Q: What does N12 give for trigonal WCrInScO₈ (P3m1) (remark: doubtful: it includes the strain energy of another functional's geometry)?
A: The energy of mixing from ScInW2O8 and ScInCr2O8 in the P-3m1 structure is 5.164 meV/atom.